First-principles data

According to RPBE//rev-vdW-DF2, MoOF₄* → MoF₄* + O* on Mo(110) already carrying 3.6 × 10¹⁴ C₂H₅/cm² (cell cross-section 1.12 nm^2) has an apparent activation energy relative to the gas-phase reactant of -1.28 eV and a ΔΔE_TS (covered − clean, each vs. gas phase) of 0.63 eV.
According to r2SCAN+rVV10//rev-vdW-DF2, the reaction HCOOH* → HCOO* + H* on Ru(10-15) precovered with 0.6 cymene per nm² (1.69 nm² cell, cymene: p-cymene) (remark: the same calculation in rev-vdW-DF2 missed its lab check on clean surfaces' barriers; the search may have missed a lower arrangement of the layer; any barrier to entering the layer is left out) has an apparent activation energy relative to the gas-phase reactant of -1.07 eV.
According to RPBE//rev-vdW-DF2, the dissociation of adsorbed HCOOH into adsorbed CHOH and O on Rh(211) with 1.7 preadsorbed Cp ligands per nm² (cell cross-section 1.78 nm^2) (remark: the barrier may be too high, as the path starts above the reactants' lowest state; the search may have missed a lower arrangement of the layer; any barrier to entering the layer is left out) has an apparent activation energy relative to the gas-phase reactant of 1.29 eV.
According to optB88-vdW//rev-vdW-DF2, the reaction Ir(MeCp)(chd)* → Ir(chd)* + (MeCp)* on Ir(211) precovered with 1.6 (MeCp) per nm² (1.82 nm² cell, chd: 1,3-cyclohexadiene) (remark: the same calculation in rev-vdW-DF2 missed its lab check on clean surfaces' barriers) has an apparent activation energy relative to the gas-phase reactant of -2.64 eV and a ΔΔE_TS (covered − clean, each vs. gas phase) of 1.23 eV.